Simulation summary

| compound | symmetry | system | functional | remark | result |
|---|---|---|---|---|---|
| hexagonal Cu₆RhIr | No. 187 | - | r²SCAN | - | density of states within about 0.2 eV of the Fermi level 0.835 states/eV per atom |
| tetragonal WVO₅ | No. 107 | - | PBE | - | density of states within about 0.2 eV of the Fermi level 0.321 states/eV per atom |
| orthorhombic ordered Zr₀.₅Ti₀.₅TaSi | No. 38 | - | LDA | - | density of states within about 0.2 eV of the Fermi level 0.872 states/eV per atom |
| rhombohedral Bi | R-3m | - | vdW-DF | - | density of states within about 0.2 eV of the Fermi level 0.111 states/eV per atom |
| PtSn4-type Sn₄Ir | - | +1.5% biaxial strain in the (001) plane, other dimensions held | r²SCAN | - | density of states within about 0.2 eV of the Fermi level 0.360 states/eV per atom; mean in-plane stress, positive in tension 2.687 GPa |
| rhombohedral ordered Hf₀.₂Ti₀.₈N | No. 166 | +1.5% uniaxial strain along [11-20], other dimensions held | PBE | - | density of states within about 0.2 eV of the Fermi level 0.423 states/eV per atom; energy relative to the unstrained cell 3.345 meV/atom; uniaxial stress, positive in tension 7.043 GPa |
| AgAs2 | Pnnm | - | PBEsol | - | density of states within about 0.2 eV of the Fermi level 0.256 states/eV per atom |
| W2Si3C5 | I-4m2 | -3% biaxial strain in the (001) plane, other dimensions held | r²SCAN | doubtful: the average over energy may be far from the value at the Fermi level itself, and can even change the other way | density of states within about 0.2 eV of the Fermi level 0.327 states/eV per atom |